{"compound": "TiGaSi", "space_group": "Cmcm, orthorhombic", "method": "HSE06 hybrid DFT", "remark": "without LO-TO splitting", "highest phonon wavenumber at q = 0 (without LO–TO splitting) [cm^-1]": 401}
{"compound": "VMnIrNi", "space_group": "Pmmm, orthorhombic", "system": "-2% uniaxial strain along [100]", "method": "r2SCAN meta-GGA", "remark": "doubtful", "magnetic moment [μB/atom]": 0.6}
{"compound": "TiAuAl", "space_group": "P6̄2m, hexagonal", "method": "DFT-LDA", "atomic volume [Å³ per atom]": 16}
{"compound": "Ca₃Ta₂O₈", "space_group": "R3̄m, rhombohedral", "method": "DD-RSH-CAM+SOC", "theoretical band gap Eg [eV]": 7.4}